{"compound": "Zn6GeO8", "space_group": "Fm-3m, no. 225", "system": "external pressure of 6 GPa", "method": "PBEsol+SOC", "calculated electronic band gap [eV]": 0.00}
{"compound": "W2VTaS8", "space_group": "Imm2", "method": "HSEsol", "calculated electronic band gap [eV]": 0.00}
{"compound": "MgCdZn4O6", "space_group": "P3", "system": "+3% biaxial strain in the (0001) plane, other dimensions held", "method": "evGW@r2SCAN", "calculated electronic band gap [eV]": 3.07}
{"compound": "1T-VTe2", "space_group": "P-3m1, no. 164", "system": "biaxial ε_∥ = -3%, (0001) plane", "method": "rev-vdW-DF2", "calculated electronic band gap [eV]": 0.00}
{"compound": "TaCu2Al", "space_group": "P63/mmc", "method": "DFT-LDA", "calculated electronic band gap [eV]": 0.00}
{"compound": "ordered HfGe0.5Si0.5O4", "space_group": "P-4m2, no. 115", "method": "HSE06@PBE", "calculated electronic band gap [eV]": 4.42}
{"compound": "TaPt2S4Te2", "space_group": "C2/m, no. 12", "system": "biaxial ε_∥ = +4.5%, (001) plane", "method": "HSE06 hybrid DFT", "calculated electronic band gap [eV]": 0.00}
{"compound": "C2H6Cl5SeTa", "space_group": "Cmc2_1, no. 36", "method": "DFT-LDA", "calculated electronic band gap [eV]": 2.09}
{"compound": "Rb2CaMgSb2", "space_group": "P-4m2, no. 115", "system": "+1% strain along [001], no Poisson relaxation", "method": "SCAN0", "calculated electronic band gap [eV]": 2.62}
{"compound": "NiSi2P3", "space_group": "Cm, no. 8", "system": "ordered Cm structure", "method": "BEEF-vdW", "calculated electronic band gap [eV]": 0.00}
{"compound": "CBr4", "space_group": "I-42m", "system": "at 1 GPa", "method": "r2SCAN+D3(BJ)", "calculated electronic band gap [eV]": 2.69}
{"compound": "MgTe", "space_group": "P-3m1, no. 164", "method": "r2SCAN+D3(BJ)", "calculated electronic band gap [eV]": 2.53, "lab value": "MgTe (phase not stated): band gap 3.49 eV"}
{"compound": "ordered Hf0.5Ti0.5S0.5SeTe0.5", "space_group": "Pm, no. 6", "system": "shear strain of +2.25% between the [001] and [010] directions", "method": "DFT-LDA", "calculated electronic band gap [eV]": 0.00}
{"compound": "Ti3Pt3Ge2Si", "space_group": "Imm2", "system": "+1.6% biaxial strain in the (001) plane", "method": "DFT (PBEsol)", "calculated electronic band gap [eV]": 0.79}
{"compound": "SiCl4", "space_group": "I-43m, no. 217", "method": "RS-DDH", "calculated electronic band gap [eV]": 9.83}
{"compound": "ordered Mg0.4Cd0.2Hg0.4Te", "space_group": "C2, no. 5", "method": "HSE06 hybrid DFT", "calculated electronic band gap [eV]": 1.36}